{"formula": "the reaction Cu(P(CH3)3)(Cp)* → Cu(P(CH3)3)* + (Cp)* on Al-terminated θ-CuAl2(001)", "xc": "rev-vdW-DF2", "remark": "this method puts whole depositions too far uphill", "reaction energy for separately adsorbed reactants and products [eV]": -0.89}
{"formula": "a-InGaZnO (In:Ga:Zn = 2:2:1)", "case": "O atom (of a hydroxyl; neighbours Ga at 1.92 Å (which has 5 O), Zn at 2.00 Å (4 O); H at 0.995 Å; 1.0 Å from the defect) at interstitial H (charge +1; as a hydroxyl; nearest metals Ga at 2.3 Å, Zn at 2.5 Å, Zn at 2.9 Å, In at 3.0 Å and In at 3.1 Å)", "xc": "LAK ΔSCF on r²SCAN geometries", "remark": "a learned potential made the glass; without the cell's charged background, about 0.2 eV higher per unit of positive charge", "O 1s XPS binding energy shift vs. the mean over O atoms in the defect-free film [eV]": 1.60}
{"formula": "the fourth transition state in the aqueous cleavage of the Si-N bond of Si(NH2)3-N(CH3)SiH3 (a cluster model of SiCN) by HF", "case": "3 further explicit waters, etchant at 1 mol/L, associative path; at this point: Si-N breaks", "xc": "B3LYP-D4/C-PCM", "Si(central)–N(leaving) bond length [angstrom]": 2.518, "abs(ν_imag) [cm⁻¹]": 104}
{"formula": "NH2/H-terminated GaN(10-10) (one NH2 on each top-layer Ga, one H on each top-layer N)", "case": "surface N atom (bonded to H and Ga, and to Hf of the adsorbate; accepting an H bond from N, donating an H bond to N; level with the adsorbate-free surface's top heavy atom) beside the adsorbed product of the step N-H* + HfCl4 → N-HfCl3* + HCl, surface concentration Γ = 1.01 nm⁻²", "xc": "PBEsol ΔSCF on r²SCAN+rVV10 geometries", "remark": "its lab check passed, but had no case like this; the product may have lower forms", "N 1s core-level binding energy (CLBE, from the surface's pre-adsorption vacuum level, aligned to one measured peak) [eV]": 400.96, "N 1s binding energy shift relative to the substrate peak [eV]": -0.28}